[r²SCAN+rVV10] C12H10Br3N2Sb [P-1], 121Sb Mössbauer spectrum: isomeric shift of Sb referred to InSb = -8.66 mm/s, Sb Mössbauer quadrupole coupling constant e²qQ = 5.80 mm/s, electric field gradient Vzz at Sb = 13.2 ×10²¹ V/m², EFG asymmetry parameter η at the Sb site = 0.99
[r²SCAN+rVV10] monoclinic K₃LaSb₂Te₆ [C2/m], 121Sb Mössbauer spectrum: isomeric shift of Sb referred to InSb = -7.28 mm/s, Sb Mössbauer quadrupole coupling constant e²qQ = 0.73 mm/s, electric field gradient Vzz at Sb = -1.67 ×10²¹ V/m², EFG asymmetry parameter η at the Sb site = 0.09
[r²SCAN] Ti6AgSb2 [P-62m], 121Sb Mössbauer spectrum: isomeric shift of Sb referred to InSb = 2.14 mm/s, Sb Mössbauer quadrupole coupling constant e²qQ = -3.19 mm/s, electric field gradient Vzz at Sb = 7.27 ×10²¹ V/m², EFG asymmetry parameter η at the Sb site = 0.00
[r²SCAN+rVV10] orthorhombic NaPdRbSb₂ [Cmcm], 121Sb Mössbauer spectrum: isomeric shift of Sb referred to InSb = -0.33 mm/s, Sb Mössbauer quadrupole coupling constant e²qQ = -12.23 mm/s, electric field gradient Vzz at Sb = 27.9 ×10²¹ V/m², EFG asymmetry parameter η at the Sb site = 0.07
[r²SCAN+rVV10] triclinic BiMg₃Sb [P1̄], 121Sb Mössbauer spectrum: isomeric shift of Sb referred to InSb = 1.34 mm/s, Sb Mössbauer quadrupole coupling constant e²qQ = -1.63 mm/s, electric field gradient Vzz at Sb = 3.72 ×10²¹ V/m², EFG asymmetry parameter η at the Sb site = 0.20
[r²SCAN] ullmannite-type IrSbSe [P2₁3], 121Sb Mössbauer spectrum: isomeric shift of Sb referred to InSb = 0.33 mm/s, Sb Mössbauer quadrupole coupling constant e²qQ = -17.42 mm/s, electric field gradient Vzz at Sb = 39.7 ×10²¹ V/m², EFG asymmetry parameter η at the Sb site = 0.00
[r²SCAN] trigonal ordered Hf₀.₅Zr₀.₅Sb₀.₅As₀.₅ [P3̄m1], 121Sb Mössbauer spectrum: isomeric shift of Sb referred to InSb = 1.59 mm/s, Sb Mössbauer quadrupole coupling constant e²qQ = 1.42 mm/s, electric field gradient Vzz at Sb = -3.25 ×10²¹ V/m², EFG asymmetry parameter η at the Sb site = 0.00
[r²SCAN] ZrSiSb [P4/nmm], 121Sb Mössbauer spectrum: isomeric shift of Sb referred to InSb = 0.27 mm/s, Sb Mössbauer quadrupole coupling constant e²qQ = -2.97 mm/s, electric field gradient Vzz at Sb = 6.77 ×10²¹ V/m², EFG asymmetry parameter η at the Sb site = 0.00
[r²SCAN+rVV10] monoclinic Rb₂SbTl [P2₁/m], 121Sb Mössbauer spectrum: isomeric shift of Sb referred to InSb = 0.13 mm/s, Sb Mössbauer quadrupole coupling constant e²qQ = -3.72 mm/s, electric field gradient Vzz at Sb = 8.48 ×10²¹ V/m², EFG asymmetry parameter η at the Sb site = 0.32
[r²SCAN+rVV10] hexagonal FeSb₂Tm₆ [P6̄2m], 121Sb Mössbauer spectrum: isomeric shift of Sb referred to InSb = 1.85 mm/s, Sb Mössbauer quadrupole coupling constant e²qQ = 0.81 mm/s, electric field gradient Vzz at Sb = -1.85 ×10²¹ V/m², EFG asymmetry parameter η at the Sb site = 0.00
[r²SCAN+rVV10] orthorhombic BiK₂Li₄Sb [Pmm2], 121Sb Mössbauer spectrum: isomeric shift of Sb referred to InSb = 1.65 mm/s, Sb Mössbauer quadrupole coupling constant e²qQ = -3.00 mm/s, electric field gradient Vzz at Sb = 6.84 ×10²¹ V/m², EFG asymmetry parameter η at the Sb site = 0.32
[r²SCAN+rVV10] Ba2Eu2BiSbO [I4mm], 121Sb Mössbauer spectrum: isomeric shift of Sb referred to InSb = 1.49 mm/s, Sb Mössbauer quadrupole coupling constant e²qQ = 0.18 mm/s, electric field gradient Vzz at Sb = -0.41 ×10²¹ V/m², EFG asymmetry parameter η at the Sb site = 0.00
[r²SCAN+rVV10] monoclinic Cu₂Sb [C2/m], 121Sb Mössbauer spectrum: isomeric shift of Sb referred to InSb = -1.35 mm/s, Sb Mössbauer quadrupole coupling constant e²qQ = 2.47 mm/s, electric field gradient Vzz at Sb = -5.63 ×10²¹ V/m², EFG asymmetry parameter η at the Sb site = 0.77
[r²SCAN] Ba2Pd6GeSb [C2/m], 121Sb Mössbauer spectrum: isomeric shift of Sb referred to InSb = 2.31 mm/s, Sb Mössbauer quadrupole coupling constant e²qQ = -3.63 mm/s, electric field gradient Vzz at Sb = 8.29 ×10²¹ V/m², EFG asymmetry parameter η at the Sb site = 0.56
[r²SCAN+rVV10] monoclinic N₂SbTe₂ [C2/m], 121Sb Mössbauer spectrum: isomeric shift of Sb referred to InSb = -3.38 mm/s, Sb Mössbauer quadrupole coupling constant e²qQ = -1.71 mm/s, electric field gradient Vzz at Sb = 3.91 ×10²¹ V/m², EFG asymmetry parameter η at the Sb site = 0.01
[r²SCAN] cubic InPtSb [F4̄3m], 121Sb Mössbauer spectrum: isomeric shift of Sb referred to InSb = -1.04 mm/s, Sb Mössbauer quadrupole coupling constant e²qQ = 0.00 mm/s
[r²SCAN] U3Ir3Sb4 [I-43d], 121Sb Mössbauer spectrum: isomeric shift of Sb referred to InSb = 1.14 mm/s, Sb Mössbauer quadrupole coupling constant e²qQ = 3.08 mm/s, electric field gradient Vzz at Sb = -7.02 ×10²¹ V/m², EFG asymmetry parameter η at the Sb site = 0.13
[r²SCAN+rVV10] orthorhombic BaCuSbSn [Cmcm], 121Sb Mössbauer spectrum: isomeric shift of Sb referred to InSb = -0.44 mm/s, Sb Mössbauer quadrupole coupling constant e²qQ = -14.82 mm/s, electric field gradient Vzz at Sb = 33.8 ×10²¹ V/m², EFG asymmetry parameter η at the Sb site = 0.96
[r²SCAN] MnPd6Sb2 [C2/m], 121Sb Mössbauer spectrum: isomeric shift of Sb referred to InSb = 1.71 mm/s, Sb Mössbauer quadrupole coupling constant e²qQ = 1.72 mm/s, electric field gradient Vzz at Sb = -3.92 ×10²¹ V/m², EFG asymmetry parameter η at the Sb site = 0.56
[r²SCAN+rVV10] tetragonal SbTeTh [P4/nmm], 121Sb Mössbauer spectrum: isomeric shift of Sb referred to InSb = -0.56 mm/s, Sb Mössbauer quadrupole coupling constant e²qQ = 11.65 mm/s, electric field gradient Vzz at Sb = -26.6 ×10²¹ V/m², EFG asymmetry parameter η at the Sb site = 0.00
[r²SCAN] skutterudite CoSb₃, 121Sb Mössbauer spectrum: isomeric shift of Sb referred to InSb = -0.62 mm/s, Sb Mössbauer quadrupole coupling constant e²qQ = 7.53 mm/s, electric field gradient Vzz at Sb = -17.2 ×10²¹ V/m², EFG asymmetry parameter η at the Sb site = 0.64
[r²SCAN] NH4Sb4F13 [I-4], 121Sb Mössbauer spectrum: isomeric shift of Sb referred to InSb = -6.81 mm/s, Sb Mössbauer quadrupole coupling constant e²qQ = 16.01 mm/s, electric field gradient Vzz at Sb = -36.5 ×10²¹ V/m², EFG asymmetry parameter η at the Sb site = 0.08
[r²SCAN+rVV10] tetragonal AcOSbSe₂ [P4/nmm], 121Sb Mössbauer spectrum: isomeric shift of Sb referred to InSb = -5.79 mm/s, Sb Mössbauer quadrupole coupling constant e²qQ = 8.24 mm/s, electric field gradient Vzz at Sb = -18.8 ×10²¹ V/m², EFG asymmetry parameter η at the Sb site = 0.00
[r²SCAN] rhombohedral NaSSbSe [R3m], 121Sb Mössbauer spectrum: isomeric shift of Sb referred to InSb = -8.80 mm/s, Sb Mössbauer quadrupole coupling constant e²qQ = -0.43 mm/s, electric field gradient Vzz at Sb = 0.99 ×10²¹ V/m², EFG asymmetry parameter η at the Sb site = 0.00
[r²SCAN] half-Heusler HfCoSb [F-43m], 121Sb Mössbauer spectrum: isomeric shift of Sb referred to InSb = 3.12 mm/s, Sb Mössbauer quadrupole coupling constant e²qQ = 0.00 mm/s
[r²SCAN+rVV10] trigonal Br₇Sb₃Se [P3m1], 121Sb Mössbauer spectrum: isomeric shift of Sb referred to InSb = -9.26 mm/s, Sb Mössbauer quadrupole coupling constant e²qQ = 5.32 mm/s, electric field gradient Vzz at Sb = -12.1 ×10²¹ V/m², EFG asymmetry parameter η at the Sb site = 0.04
[r²SCAN] LaPt2SnSb [P4/nmm], 121Sb Mössbauer spectrum: isomeric shift of Sb referred to InSb = 2.00 mm/s, Sb Mössbauer quadrupole coupling constant e²qQ = -1.03 mm/s, electric field gradient Vzz at Sb = 2.35 ×10²¹ V/m², EFG asymmetry parameter η at the Sb site = 0.00
[r²SCAN+rVV10] monoclinic InNa₂SbSe₄ [P2/m], 121Sb Mössbauer spectrum: isomeric shift of Sb referred to InSb = -8.56 mm/s, Sb Mössbauer quadrupole coupling constant e²qQ = -0.51 mm/s, electric field gradient Vzz at Sb = 1.17 ×10²¹ V/m², EFG asymmetry parameter η at the Sb site = 0.44
[r²SCAN+rVV10] tetragonal Ni₅SbSe₂ [I4/mmm], 121Sb Mössbauer spectrum: isomeric shift of Sb referred to InSb = 3.32 mm/s, Sb Mössbauer quadrupole coupling constant e²qQ = 0.32 mm/s, electric field gradient Vzz at Sb = -0.74 ×10²¹ V/m², EFG asymmetry parameter η at the Sb site = 0.00
[r²SCAN+rVV10] tetragonal BiCl₁₂Fr₄Sb [P4/mmm], 121Sb Mössbauer spectrum: isomeric shift of Sb referred to InSb = 4.26 mm/s, Sb Mössbauer quadrupole coupling constant e²qQ = 0.78 mm/s, electric field gradient Vzz at Sb = -1.77 ×10²¹ V/m², EFG asymmetry parameter η at the Sb site = 0.00
[r²SCAN+rVV10] SbPO4 [Pnma], 121Sb Mössbauer spectrum: isomeric shift of Sb referred to InSb = -6.42 mm/s, Sb Mössbauer quadrupole coupling constant e²qQ = 13.49 mm/s, electric field gradient Vzz at Sb = -30.8 ×10²¹ V/m², EFG asymmetry parameter η at the Sb site = 0.06
[r²SCAN] tetragonal CrNiO₆Sb [P4₂nm], 121Sb Mössbauer spectrum: isomeric shift of Sb referred to InSb = 7.74 mm/s, Sb Mössbauer quadrupole coupling constant e²qQ = 2.85 mm/s, electric field gradient Vzz at Sb = 6.49 ×10²¹ V/m², EFG asymmetry parameter η at the Sb site = 0.98